Crystal & Space group & Functional & Remark & ΔE$_{mix}$ vs. P21/m HfZrO$_{4}$ and P21/m HfSnO$_{4}$ [meV/atom] \\
\hline
SnZrHf$_{2}$O$_{8}$ & Pm & PBE & doubtful: the cell and its end members may not have kept one structure & 10.26 \\